Relaxed structures from a DFT study of Ruddlesden-Popper Sr4Ti3O10 with 1 K for Sr and 1 Ta for Ti in 2 formula units; lowest arrangement found, stress-free

They can include metastable forms, forms that only their symmetry keeps from distorting, and reference structures, such as a clean host or a free molecule. Many lattices were held, and may come from another functional. Learned potentials proposed many of the starting structures, and made any amorphous part.

A crystal, started in the Ruddlesden–Popper n = 3 structure (1 K, 20 O, 7 Sr, 1 Ta and 5 Ti atoms), loosely relaxed in PBEsol with the lattice free:
34
Lattice="3.9022 3.9012 0.0033 3.9059 -3.9049 -0.0026 -1.9525 -1.9613 -14.1442" pbc="T T T"
O 2.058 -3.914 -14.109
Ti 1.944 -1.945 -14.087
O 3.881 -1.84 -14.104
Sr 3.901 -3.898 -12.204
O 1.887 -1.93 -12.208
Sr 3.897 0.006 -12.204
O 1.974 1.895 -12.186
O 1.905 -3.92 -10.286
O 3.892 -1.996 -10.284
O -0.02 -1.928 -10.207
Ti 1.944 -1.945 -10.172
Ti 5.849 -1.948 -10.234
O 1.966 -0.009 -10.206
Sr 3.903 -0.007 -8.453
Sr 3.884 -3.892 -8.447
O 1.974 -2.014 -8.329
O 5.804 -1.934 -8.239
O 0.007 -0.013 -5.884
O 3.854 0.03 -5.925
K 1.937 -1.957 -5.829
Sr 5.841 -1.968 -5.799
Ti 3.89 -3.907 -4.036
Ta 3.889 -0.003 -3.97
O 3.797 -1.969 -3.904
O 5.855 -0.168 -3.927
O 1.923 0.152 -3.859
O 3.988 1.963 -3.845
O 3.926 -0.036 -1.957
O 3.845 -3.872 -1.939
Sr 1.943 -1.952 -1.892
Sr 5.841 -1.945 -1.888
Ti 3.903 -3.89 -0.04
O 1.937 -0.131 -0.045
O 3.76 1.944 -0.032

A crystal, started in the Ruddlesden–Popper n = 3 structure (KSr7TaTi5O20), relaxed in PBEsol with the lattice free:
{"group": "C2", "cell": {"a": 5.495, "b": 28.496, "c": 5.496, "beta": 90.02}, "sites": [["K", "2a", 0, 0.7021, 0], ["O", "2a", 0, 0.0661, 0], ["O", "2a", 0, 0.2065, 0], ["O", "2a", 0, 0.7907, 0], ["O", "2a", 0, 0.928, 0], ["O", "2b", 0, 0.2881, 0.5], ["O", "2b", 0, 0.4273, 0.5], ["O", "2b", 0, 0.5642, 0.5], ["O", "2b", 0, 0.7063, 0.5], ["O", "4c", 0.2023, 0.4967, 0.2045], ["O", "4c", 0.2046, 0.9964, 0.2977], ["O", "4c", 0.2411, 0.3585, 0.7587], ["O", "4c", 0.2413, 0.8585, 0.7411], ["O", "4c", 0.2439, 0.1348, 0.7436], ["O", "4c", 0.2485, 0.1347, 0.2517], ["Sr", "2a", 0, 0.2942, 0], ["Sr", "2a", 0, 0.4253, 0], ["Sr", "2a", 0, 0.5732, 0], ["Sr", "2b", 0, 0.0718, 0.5], ["Sr", "2b", 0, 0.2004, 0.5], ["Sr", "2b", 0, 0.7942, 0.5], ["Sr", "2b", 0, 0.9251, 0.5], ["Ta", "2a", 0, 0.9979, 0], ["Ti", "2a", 0, 0.142, 0], ["Ti", "2a", 0, 0.8552, 0], ["Ti", "2b", 0, 0.3581, 0.5], ["Ti", "2b", 0, 0.4994, 0.5], ["Ti", "2b", 0, 0.6418, 0.5]]}

A crystal, started in the Ruddlesden–Popper n = 3 structure (KSr7TaTi5O20), relaxed in r2SCAN+rVV10 with the lattice free:
{"group": "C2", "cell": {"a": 5.503, "b": 28.551, "c": 5.504, "beta": 90.02}, "sites": [["K", "2a", 0, 0.702, 0], ["O", "2a", 0, 0.0659, 0], ["O", "2a", 0, 0.2063, 0], ["O", "2a", 0, 0.7909, 0], ["O", "2a", 0, 0.9282, 0], ["O", "2b", 0, 0.2883, 0.5], ["O", "2b", 0, 0.4273, 0.5], ["O", "2b", 0, 0.5641, 0.5], ["O", "2b", 0, 0.7061, 0.5], ["O", "4c", 0.2053, 0.4968, 0.2072], ["O", "4c", 0.2073, 0.9965, 0.2947], ["O", "4c", 0.2437, 0.3586, 0.756], ["O", "4c", 0.244, 0.8586, 0.7437], ["O", "4c", 0.2444, 0.1348, 0.7441], ["O", "4c", 0.2483, 0.1347, 0.252], ["Sr", "2a", 0, 0.294, 0], ["Sr", "2a", 0, 0.4254, 0], ["Sr", "2a", 0, 0.573, 0], ["Sr", "2b", 0, 0.0716, 0.5], ["Sr", "2b", 0, 0.2006, 0.5], ["Sr", "2b", 0, 0.7939, 0.5], ["Sr", "2b", 0, 0.9252, 0.5], ["Ta", "2a", 0, 0.9979, 0], ["Ti", "2a", 0, 0.1419, 0], ["Ti", "2a", 0, 0.8553, 0], ["Ti", "2b", 0, 0.3582, 0.5], ["Ti", "2b", 0, 0.4994, 0.5], ["Ti", "2b", 0, 0.6418, 0.5]]}

A crystal, started in the Ruddlesden–Popper n = 3 structure (KSr7TaTi5O20), relaxed in LDA with the lattice free:
{"group": "C2", "cell": {"a": 5.441, "b": 28.207, "c": 5.443, "beta": 90.02}, "sites": [["K", "2a", 0, 0.7018, 0], ["O", "2a", 0, 0.0665, 0], ["O", "2a", 0, 0.2069, 0], ["O", "2a", 0, 0.7903, 0], ["O", "2a", 0, 0.9278, 0], ["O", "2b", 0, 0.288, 0.5], ["O", "2b", 0, 0.4275, 0.5], ["O", "2b", 0, 0.5646, 0.5], ["O", "2b", 0, 0.7066, 0.5], ["O", "4c", 0.1985, 0.4969, 0.2014], ["O", "4c", 0.2015, 0.9965, 0.3014], ["O", "4c", 0.2406, 0.3585, 0.759], ["O", "4c", 0.241, 0.8585, 0.7406], ["O", "4c", 0.2436, 0.1348, 0.7435], ["O", "4c", 0.2488, 0.1348, 0.2513], ["Sr", "2a", 0, 0.2939, 0], ["Sr", "2a", 0, 0.425, 0], ["Sr", "2a", 0, 0.5733, 0], ["Sr", "2b", 0, 0.0719, 0.5], ["Sr", "2b", 0, 0.2005, 0.5], ["Sr", "2b", 0, 0.7938, 0.5], ["Sr", "2b", 0, 0.9248, 0.5], ["Ta", "2a", 0, 0.998, 0], ["Ti", "2a", 0, 0.142, 0], ["Ti", "2a", 0, 0.8551, 0], ["Ti", "2b", 0, 0.3578, 0.5], ["Ti", "2b", 0, 0.4993, 0.5], ["Ti", "2b", 0, 0.6416, 0.5]]}
